Simulation summary

SnReS2Se2 in P2/m by PBEsol (remark: doubtful: it includes the strain energy of another functional's geometry) → formation energy -0.30 eV per atom
Si₂CGe in R3m by PBEsol → formation energy 0.34 eV per atom
BiSbSeTe₂ in R3m by optB88-vdW → formation energy -0.24 eV per atom
epsilon-ZrH₂ in I4/mmm by PET-OMat-S (machine-learned potential) → formation energy -0.60 eV per atom; vs observed: formation enthalpy -40.4 kcal/mol, or -0.584 eV/atom (single crystal, 298.15 K)